DFT results

compound & space group & system & method & remark & formation energy E_f [eV] \\
\hline
ScCoP & P31m & neutral phosphorus monovacancy (next to 6 Co and 3 Sc), relative to the pure elements, supercell of 27 atoms & SevenNet-l3i5 (machine-learned potential) & - & 3.2 \\
LaCoGa6 & P4/mmm & neutral Ga vacancy (next to 2 Co and 3 Ga), 32-atom cell, from the pure elements & PET-OMat-S (machine-learned potential) & - & 1.4 \\
InAl4P2As3 & I-4m2 & neutral Al-on-As antisite (next to 2 Al and 2 In), 30-atom cell, from the pure elements & r2SCAN+D4 & doubtful: it includes the strain energy of another functional's geometry & 3.4 \\
Ti3Ta2NbRu6 & P4mm & neutral niobium-on-titanium antisite defect (site 1 of 3), relative to the pure elements, supercell of 24 atoms & SevenNet-0 (machine-learned potential) & - & 1.3 \\
Pt2AgGa2 & P4/mbm & neutral platinum monovacancy, relative to the pure elements, supercell of 30 atoms & rev-vdW-DF2 & doubtful: it includes the strain energy of another functional's geometry & 1.3 \\
Sc3NbPd12 & P4/mmm & neutral scandium-on-palladium antisite defect (site 1 of 5), relative to the pure elements, supercell of 32 atoms & r2SCAN & - & 1.1 \\
In4HgTe3 & P2/c & neutral In vacancy (next to 2 Hg and 4 Te), 32-atom cell, from the pure elements & SevenNet-0 (machine-learned potential) & - & 0.2 \\
SrCuCrS3 & P21/m & neutral strontium monovacancy, relative to the pure elements, supercell of 24 atoms & r2SCAN & - & 5.0 \\
K2NaTlI4 & P2/m & neutral potassium monovacancy (site 2 of 2), relative to the pure elements, supercell of 32 atoms & r2SCAN+D3(BJ)-ATM & doubtful: it includes the strain energy of another functional's geometry & 4.2 \\
In7GaP4As4 & Pmm2 & neutral indium monovacancy (site 2 of 4), relative to the pure elements, supercell of 32 atoms & BLYP & doubtful: it includes the strain energy of another functional's geometry & 2.3 \\
Ba2Sr7 & P-3m1 & neutral strontium monovacancy (next to 3 Ba and 5 Sr), supercell of 36 atoms, under barium-rich conditions & MACE-MPA-0 (machine-learned potential) & - & 0.7 \\
InCrGaF6 & C2 & neutral F vacancy (site 1 of 3), 27-atom cell, from the pure elements & HSE06 & - & 4.6 \\
RuO2 (ruthenium dioxide) & P42/mnm & neutral oxygen monovacancy, supercell of 24 atoms, under oxygen-rich conditions & r2SCAN & doubtful: it includes the strain energy of another functional's geometry & 3.9 \\
Ti3Nb3Ir2 & Pmm2 & neutral iridium monovacancy (site 1 of 2), relative to the pure elements, supercell of 32 atoms & r2SCAN+D3(BJ) & - & 5.7 \\
CaPbTi2O6 & P4mm & neutral calcium-on-titanium antisite defect (site 2 of 2), relative to the pure elements, supercell of 40 atoms & BLYP & doubtful: it includes the strain energy of another functional's geometry & 6.8 \\
Ti2NbB4 & Immm & neutral titanium monovacancy, relative to the pure elements, supercell of 35 atoms & r2SCAN & - & 5.0 \\
Sr2IrPt3Ge4 & P-4m2 & neutral germanium self-interstitial, relative to the pure elements, supercell of 30 atoms & r2SCAN & - & 2.6 \\
Cs2LuAgCl6 & Fm-3m & neutral cesium-on-silver antisite defect, relative to the pure elements, supercell of 40 atoms & optB88-vdW & doubtful: it includes the strain energy of another functional's geometry & -2.3 \\
GaAl7As4Sb4 & R3m & neutral arsenic monovacancy (site 1 of 4), relative to the pure elements, supercell of 48 atoms & PBEsol & - & 3.9 \\
La3Pt2Zn4 & C2/m & neutral interstitial oxygen atom, relative to the pure elements, supercell of 27 atoms & HSE06 & doubtful: it includes the strain energy of another functional's geometry & -4.0 \\
Sr3Al2MoO9 & P-3m1 & neutral molybdenum-on-aluminum antisite defect, relative to the pure elements, supercell of 45 atoms & HSE06 & doubtful: it includes the strain energy of another functional's geometry & 3.3 \\
Ti2FeIr2CuAl2 & P-4m2 & neutral titanium monovacancy, relative to the pure elements, supercell of 32 atoms & PBEsol & - & 3.0 \\
Nb14WFe & P4/mmm & neutral niobium monovacancy (site 1 of 5), relative to the pure elements, supercell of 32 atoms & r2SCAN & - & 3.0 \\
LiIrBi2O6 & R3 & neutral O vacancy (next to 1 Ir), 30-atom cell, from the pure elements & HSE06 & doubtful: it includes the strain energy of another functional's geometry & 2.0 \\
Pb4SSe2Te & R3m & neutral lead monovacancy (next to 6 Se), relative to the pure elements, supercell of 32 atoms & PBEsol & - & 2.2 \\
Sc4As2SeS & P2/m & neutral scandium monovacancy (next to 3 As, 2 S and 1 Se), relative to the pure elements, supercell of 32 atoms & PET-OMAD-S (machine-learned potential) & - & 2.8 \\
Hf2Ti2Al3 & Cmmm & neutral aluminum-on-hafnium antisite defect, relative to the pure elements, supercell of 28 atoms & r2SCAN & - & 0.8 \\
Cu9Zn2Ge & P4/mmm & neutral zinc-on-germanium antisite defect, relative to the pure elements, supercell of 48 atoms & r2SCAN & - & -0.4 \\
Ga3Al2P2As3 & Cm & neutral As vacancy (next to 3 Al and 1 Ga), 30-atom cell, from the pure elements & r2SCAN+D4 & - & 4.3 \\
SnBr2 & P63/m & neutral Sn-on-Br antisite (2-fold site), 36-atom cell, Sn-rich & LDA & doubtful: it includes the strain energy of another functional's geometry & 1.9 \\
TlGe3SbTe5 & Cm & neutral antimony-on-tellurium antisite defect (site 1 of 5), relative to the pure elements, supercell of 30 atoms & r2SCAN & - & 0.8 \\
MgPtCu4 & F-43m & neutral platinum monovacancy, relative to the pure elements, supercell of 24 atoms & PBEsol & - & 2.3 \\